Calculated properties

* MgY$_2$Se in R$\bar{3}$m: r2SCAN+rVV10 absorption of a small sphere in water (400 to 700 nm) 22 μm²/μm³, absorption of a small sphere in water (700 to 1350 nm) 9.0 μm²/μm³
* ThSrBa$_2$Te$_7$ in Imm2: r2SCAN+rVV10 formation energy -1.52 eV per atom